Calculations on Ca2Pd2Ge (space group Fdd2) with r2SCAN yield a ρ × λ (worst axis) of 137 ×10⁻¹⁶ Ω m².

With r2SCAN+U, we obtain for orthorhombic SrCoO3 (strontium cobalt oxide) (space group Cmc2_1) a ρ × λ (worst axis) of 121 ×10⁻¹⁶ Ω m² and a current spin polarisation P of 99 %.

With r2SCAN, we obtain for tetragonal Mn2CoInC (manganese cobalt indium carbide) (space group P4/mmm) a ρ × λ (worst axis) of 20.5 ×10⁻¹⁶ Ω m² and a current spin polarisation P of -2 %.

Calculations on orthorhombic Sc6Rh5Pd intermetallic (space group Immm) with r2SCAN yield a ρ × λ (worst axis) of 18.0 ×10⁻¹⁶ Ω m².

With r2SCAN, we obtain for hexagonal PdAg6Au intermetallic (space group P-6m2) a ρ × λ (worst axis) of 13.6 ×10⁻¹⁶ Ω m².

With r2SCAN, we obtain for Au4GaAl (space group P21/c) a ρ × λ (worst axis) of 13.4 ×10⁻¹⁶ Ω m².

With r2SCAN, we obtain for monoclinic Fe2Pt intermetallic (space group C2/m) a ρ × λ (worst axis) of 13.0 ×10⁻¹⁶ Ω m² and a current spin polarisation P of 68 %.

With r2SCAN, we obtain for monoclinic Pt5CuZn6 intermetallic (space group P2/m) a ρ × λ (worst axis) of 16.5 ×10⁻¹⁶ Ω m².